First-principles data

When neutral hydrogen at an interstitial site in CaNbSi2O7 (C2) (supercell of 33 atoms) is calculated with DFT-PBEsol, the density of states within about 0.4 eV of the Fermi level is 0.509 states/eV per atom. When a (001)-oriented Ta4Au surface (Fmmm) (film thickness 11.3 Å) is calculated with DFT-PBEsol, the work function is 4.84 eV. When a (0001)-oriented Cu3Si2 surface (R-3m) (film thickness 9.8 Å) is calculated with hybrid DFT (HSE06), the density of states within about 0.2 eV of the Fermi level is 0.334 states/eV per atom. When a (110)-oriented Hf2MnRh surface (Fm-3m) (film thickness 6.7 Å) is calculated with DFT-PBEsol, the density of states within about 0.2 eV of the Fermi level is 0.997 states/eV per atom, the spin polarisation near the Fermi level is -39.09 % and the largest spin moment on one atom is 2.427 μB. We ran hybrid DFT (HSE06) on a (010)-oriented HfAuN surface (Pmmn) (film thickness 10.1 Å) and found that its calculated band gap is 0.00 eV. When ordered MgSe0.75S0.25 (P-43m) is calculated with DFT (r2SCAN), the elastic Debye temperature is 283.8 K. When a neutral ruthenium-on-tungsten antisite (site 3 of 3) in Ta6W5Ru (Immm) (supercell of 24 atoms) is calculated with DFT-PBEsol (remark: doubtful: it relaxed to a cell whose proportions differ from the given one's by over 8%), the density of states within about 0.4 eV of the Fermi level is 0.494 states/eV per atom. When a (10-10)-oriented V2Mo3Cr4 surface (P-3m1) (film thickness 3.6 Å) is calculated with DFT-PBEsol, the density of states within about 0.2 eV of the Fermi level is 1.217 states/eV per atom. We ran DFT-PBEsol on LaCoRhPt3 (Imma) (remark: not the ground state) and found that its net moment is 0.21 μB/atom. When a gallium-for-boron substitution in Sc2Rh5B2Si (P4/mbm) (substitution level 1/8) is calculated with r2SCAN+SOC (remark: doubtful: it includes the strain energy of another functional's geometry), the substitution energy is 0.96 eV. We ran DFT (LDA) on CoNiCu3Al5 (P4mm) and found that its density of states within about 0.2 eV of the Fermi level is 0.277 states/eV per atom, its spin polarisation near the Fermi level is -12.16 % and its largest spin moment on one atom is 0.463 μB. When Ta2Nb5 (C2/m) is calculated with DFT (r2SCAN), the density of states within about 0.4 eV of the Fermi level is 1.288 states/eV per atom.